Calculated properties

Compound & Symmetry & Case & measured & Method & E$_{vac}$ − E$_{CBM}$ [eV] \\
\hline
Mg$_5$Zn$_2$O$_7$(001) & No. 12 & 13.2 Å slab & - & PBE & 2.46 \\
LuCuS2 & P3m1 & (11-20) surface, 7.6 Å film & - & HSEsol & 2.74 \\
ZnTe & F-43m & (110) surface, 13.0 Å film & ZnTe (F-43m): electron affinity 3.5 eV (approximate value) & PBEsol & 3.48 \\
Ag2IBr & P4/nmm & (100) surface, 8.6 Å film & - & HSE06@PBE & 4.07 \\
Zn$_3$S$_2$Se(100) & No. 44 & 9.6 Å slab & - & PBEsol+D3(BJ) & 3.56 \\
monoclinic NaOH & P21/m & (010) surface, 6.8 Å film & - & PBEsol & 1.42 \\
RbAu & Pm-3m & (110) surface, 11.9 Å film & - & RPBE & 2.43 \\
stishovite (SiO2) & P42/mnm & (100) surface, 19.0 Å film & SiO2 (amorphous): electron affinity 0.9 eV (298 K) & HSE06@PBE & 3.37 \\